* AuO2Sc (R-3m, No. 166), using the AgScO2 cell parameters: hybrid DFT (HSE06) calculated Eg^dir 2.982 eV, direction-averaged hole mass mh (harmonic mean) 0.402 m_0, GH 52.45 GPa, Hill-averaged Young's modulus 140.2 GPa, C11 218.9 GPa, C12 73.60 GPa
* N3NbTaV (P3m1, No. 156): SevenNet-l3i5 (machine-learned potential) volume 10.3 Å³/atom